SevenNet-l3i5 (machine-learned potential) gives Li2NbTaO6 (R-3) (R-3 order with 0% unlike pairs) an E_form of -2.6 eV per atom.
PBE+D3(BJ) gives SnZnSeTe (R3m) an E_form of -0.3 eV per atom.
PET-OMAD-S (machine-learned potential) gives Hf4Ti2CN5 (P-3m1) an E_form of -1.7 eV per atom.
DFT-PBE predicts that Sn2Re2S7Se (P3m1) (remark: doubtful: it includes the strain energy of another functional's geometry) has an E_form of -0.1 eV per atom.
DFT-PBE gives Al2Ga3As5 (R3m) an E_form of -0.4 eV per atom.
PET-OMat-S+D3(BJ) (machine-learned potential) gives HgCdTe2 (P-4m2) an E_form of -0.2 eV per atom.
DFT (LDA) predicts that In2AlSb3 (I-4m2) (remark: doubtful: it includes the strain energy of another functional's geometry) has an E_form of -0.1 eV per atom.
PET-OMat-S (machine-learned potential) predicts that Cr3RuCN3 (P3m1) has an E_form of -0.2 eV per atom.
DFT-PBEsol gives rhombohedral BiAlO3 an E_form of -2.2 eV per atom.
DFT-PBEsol predicts that Sr4SeS3 (Pm-3m) has an E_form of -2.1 eV per atom.
DFT-PBE predicts that Cd4S2SeTe (P3m1) has an E_form of -0.6 eV per atom.
DFT-PBE gives HfOS (F-43m) an E_form of -1.8 eV per atom.
PET-OMat-S (machine-learned potential) gives TaRuCo2 (P4/mmm) an E_form of -0.2 eV per atom.
revTPSS gives SnMoSe2Te2 (P3m1) (remark: doubtful: it includes the strain energy of another functional's geometry) an E_form of -0.3 eV per atom.
DFT-PBEsol predicts that L10 NiCu has an E_form of 0.1 eV per atom.
DFT-PBEsol gives SnC7 (Cm) an E_form of 0.7 eV per atom.
r2SCAN+D3(BJ) predicts that In6Te2Se3S (Cm) has an E_form of -0.6 eV per atom.
DFT-PBEsol predicts that ZnSn2PbO4 (I4mm) (remark: doubtful: it includes the strain energy of another functional's geometry) has an E_form of -1.2 eV per atom.
LAK gives Sc2GaAlO6 (Cm) (remark: doubtful: it includes the strain energy of another functional's geometry) an E_form of -3.2 eV per atom.
DFT-PBEsol predicts that Bi2RuFeO6 (P4/mmm) has an E_form of -1.0 eV per atom.
MACE-MPA-0 (machine-learned potential) predicts that MnFeB8 (P2/m) has an E_form of -0.3 eV per atom.
MACE-MPA-0 (machine-learned potential) gives CaTi4O8 (R-3m) an E_form of -3.1 eV per atom.
DFT (LDA) predicts that CeIr5 (P6/mmm) (remark: doubtful: it includes the strain energy of another functional's geometry) has an E_form of -0.3 eV per atom.
DFT-PBEsol gives LaRu2BiO6 (R32) an E_form of -1.6 eV per atom.
DFT-r2SCAN gives Sc2Al2C2Sn (R3m) an E_form of 0.0 eV per atom.
DFT-r2SCAN predicts that RbAgO (I4/mmm) (remark: doubtful: it includes the strain energy of another functional's geometry) has an E_form of -0.9 eV per atom.
DFT-PBE predicts that PrFe3Ni (Pnma) has an E_form of 0.1 eV per atom.
vdW-DF gives Pt5Ni3Ge2Si6 (Pm) (remark: doubtful: it includes the strain energy of another functional's geometry) an E_form of -0.4 eV per atom.
PBE+D3(BJ) predicts that Rb2CdSe2O6 (R-3m) (remark: doubtful: it includes the strain energy of another functional's geometry) has an E_form of -1.3 eV per atom.
DFT (LDA) gives rock salt LiBr (Fm-3m) an E_form of -1.8 eV per atom. As measured, it has a formation enthalpy of -83.9 kcal/mol (NaCl type, 298 K).
MACE-MPA-0 (machine-learned potential) gives Hf2VN3 (I4/mmm) an E_form of -1.6 eV per atom.
DFT-PBE gives TaNbO5 (P2/m) (remark: doubtful: it includes the strain energy of another functional's geometry) an E_form of -2.7 eV per atom.